Crystal	Symmetry	Functional	Remark	Heat of formation [eV per atom]
TlMgInCl₆	P312	hybrid DFT (HSE06)	-	-1.49
Pb₃Hf₂SnO₉	P3m1	MS0	doubtful: it includes the strain energy of another functional's geometry	-2.29
ScPtGa	P-6m2	LAK	-	-1.06
Ga2AlNAs2	Cm	hybrid DFT (HSE06)	doubtful: it includes the strain energy of another functional's geometry	-0.44